Simulation summary

1. clean nickel (111) surface, ordered monolayer of the amine C10H6F17N (R-NH2 → RNH2*, R = 1H,1H,2H,2H-perfluorodecyl), 2.4 molecules per square nanometre, with 1 in the computational cell: BEEF-vdW on rev-vdW-DF2 geometries (remark: not checked against measurements; uncertain by about 0.2 μB) spin moment of the ferromagnetic slab after coating minus that before -0.2 μB per molecule